With HSE06-D3(BJ)//r²SCAN+rVV10, we obtain for the reaction N-H* + N-AlMe(OiPr)* → (N)2Al(OiPr)* + CH4 (later ligand exchange; following N-H* + AlMe2(OiPr) → N-AlMe(OiPr)* + CH4; the grafted Al is bonded to one N and two NH2 of the surface) on β-phase Si₃N₄(0001) at coverages of 6.0 NH₂ nm⁻² and 6.0 NH nm⁻² (1.50 nm² cell) (remark: not checked against measurements) a ΔE_rxn,sep at the best site found of -0.48 eV. Calculations on the reaction SiF₃-OZr(OH)₃ + H2O assisted by H₃PO₄ (aqueous Si–O cleavage, Zr silicate cluster model) (3 further explicit waters, etchant at 1 mol/L, associative path) with ωB97M-V/SMD//B3LYP-D4 (remark: this method missed its lab check; includes the metal's uptake of water; the metal may hold too few waters; forms with a further bridge, which can be much lower, were left out) yield a G(reactant complex) − G(separated reactants) at 25 °C of -46.4 kJ/mol, a Gibbs free energy of the first transition state (Si-O bond formation and 2 H transfers) relative to the separated reactants at 25 °C of -18.5 kJ/mol, a free-energy difference at 25 °C (first intermediate, an adduct, minus separated reactants) of -49.3 kJ/mol, a ΔG(separated reactants → TS2) at 25 °C (H transfer) of -30.3 kJ/mol, a G(INT2, adduct) − G(separated reactants) at 25 °C of -35.6 kJ/mol and a Gibbs energy ΔG of the Si–O bond-breaking transition state TS3 at 25 °C referenced to infinitely separated reactants of -10.8 kJ/mol. Calculations on the ligand redistribution Nb(CH₃O)₅(g) + AlCl₃(g) → Nb(CH₃O)₄Cl(g) + Al(CH₃O)Cl₂(g) with PW6B95-D3(BJ)//ωB97X-D3(BJ) (remark: not checked against measurements) yield a Δ_rH(298 K) of -23.5 kJ/mol. With HSE06 on r²SCAN geometries, we obtain for an O atom (bonded to 2 In and 2 Zn; 2.96 Å from the defect) at an O vacancy holding two H (charge +2; as one H on metal and a hydroxyl; the missing O was bonded to 2 In and 2 Zn; nearest metals In at 2.1 Å, Zn at 2.1 Å, Zn at 2.4 Å, In at 2.8 Å and Zn at 3.0 Å) in amorphous In-Zn oxide (In:Zn = 1:2) (remark: such values missed their lab check; a learned potential made the glass) a ¹⁷O C_Q of -0.73 MHz. With HSE06 on r²SCAN+rVV10 geometries, we obtain for HfO₂ in the tetragonal P42/nmc phase with 9.38% scandium and 9.38% phosphorus substitution on the cation sublattice (stress-free, one quasi-random Hf26Sc3P3O64 cell) (remark: not checked against measurements; the tetragonal cell is distorted, and is tetragonal only on average) a computed band gap (counting any defect levels) of 6.09 eV. With HSE06+D3(BJ)//r²SCAN+rVV10, we obtain for Sn_6 cluster on the clean GaAs(110) surface (unreacted with the surface) (remark: the same calculation in r2SCAN+rVV10 missed its lab check; the flat form isn't level) a heaped or upright form energy, taken relative to the flat-lying form of 0.39 eV. With r2SCAN, we obtain for an O atom (bonded to 2 In and 2 Zn at 1.88 to 2.22 Å) in amorphous multicomponent oxide with In, Ga and Zn cations in a mole ratio of 2:1:3 (defect-free, quenched sample 3) (remark: such values missed their lab check; a learned potential made the glass) a ¹⁷O C_Q of 3.25 MHz and a η_Q of 0.41. Calculations on a Nᵢ center in aluminum nitride (net spin 1 μB at charge -2 and 0 μB at charge -3) with HISS (remark: one charge is never the lowest (negative U); such values missed their lab check) yield a Franck–Condon shift d_FC in charge state -2, from the geometry of charge state -3 of 1.54 eV, a S (q = -2, from the q = -3 geometry) of 28, an accepting-mode phonon energy ħΩ for charge state -2, along the -2/-3 configuration coordinate of 52 meV, a Franck–Condon shift d_FC in charge state -3, from the geometry of charge state -2 of 1.97 eV, a S (q = -3, from the q = -2 geometry) of 30 and an accepting-mode phonon energy ħΩ for charge state -3, along the -2/-3 configuration coordinate of 64 meV. Calculations on K on Zr's site in ZrN (space group Fm-3m) with optB86b-vdW on r²SCAN geometries (remark: not checked against measurements) yield a K impurity formation energy, referenced to bulk K and bulk Zr of 4.42 eV. With r²SCAN on an unrelaxed geometry taken from a crystal, we obtain for gaseous Ta(iPr-amd)(C5Me5)(NtBu) (from the crystal with space group P212121, 4 formula units per primitive cell) an energy difference E(S = 3/2) minus E(S = 1/2) of 364 kJ/mol. With HSE06, we obtain for the Hf_Zr-Si_Zr associate in monoclinic zirconium oxide (charge -1, spin 1/2, about C1 symmetry, nucleus: Hf with 7 O at 2.04 to 2.26 Å, part of the defect, 3.45 Å from the atom with the most spin) a Voronoi spin population of the atom of 0.009 electrons, a p-orbital spin population in the atom's PAW sphere of 0.001 electrons and an atomic d spin population ρ_d (PAW sphere) of 0.009 electrons. Calculations on the reaction Rh(EtCp)(cod)* → Rh(cyclo[CH2CH2CHCHCH2CHCHCH])(EtCp)* + H* on Rh(111) precovered with 7.6 O per nm² (1.57 nm² cell, cod: 1,5-cyclooctadiene) with r²SCAN+rVV10//rev-vdW-DF2 (remark: the same calculation in rev-vdW-DF2 missed its lab check on clean surfaces' barriers; the layer has a lower arrangement that the search missed; the layer rearranges into a higher form than its reference, and a lower one may exist; the search may have missed a lower arrangement of the layer; any barrier to entering the layer is left out; the slab's lower magnetic state isn't used) yield an E_a,app (from the gas-phase reactant) of -0.80 eV. Calculations on a Mo atom (bonded to 6 C, and to 2 Ta of the surface) of intact adsorbed Mo(CO)6 on bare Ta(110) (coverage 0.81 per nm²) with r²SCAN ΔSCF on r²SCAN+rVV10 geometries (remark: its lab check passed, but had no case like this; its calibration, in a metal, may not carry over; less sure for a transition metal in a compound) yield a Mo 3d5/2 core-level binding energy (CLBE, Fermi-level reference, aligned to one measured peak) of 228.11 eV. Calculations on a perovskite cell of 8 BaTiO₃ units with co-substitution of 4 Ba by La and 4 Ti by Sc (one quasi-random cell, stress-free, space group Cc) with HSE06 on r²SCAN+rVV10 geometries (remark: not checked against measurements) yield a computed band gap of 4.20 eV. Calculations on an O atom (bonded to 3 Ga; 3.25 Å from the defect) at an O vacancy with one H 2.3 Å away (charge -1; as H on metal; the missing O was bonded to 3 Ga; the metals nearest to the vacant site are Ga at 1.0 Å, Ga at 1.7 Å, Ga at 3.0 Å, Ga at 3.5 Å and Ga at 3.6 Å) in non-crystalline Ga₂O₃ with HSE06 on r²SCAN geometries (remark: such values missed their lab check; a learned potential made the glass; metals trap two of the electrons; includes a lasting rearrangement of the glass) yield a ¹⁷O C_Q of 5.18 MHz. With PBE0-D3(BJ)//ωB97X-D3(BJ), we obtain for the gas-phase addition WO2Cl2 + SiH3N(CH3)2 → WO(N(CH3)2)(SiH3O)Cl2 (remark: not checked against measurements) a Δ_rH(298 K) of -109.2 kJ/mol.